DFT results

When monoclinic HfMo2O8 (C2/c, No. 15) is calculated with HSE06 hybrid DFT (remark: doubtful: the cell may not be fully relaxed; without LO-TO splitting), the top zone-centre optical mode is 1073 1/cm.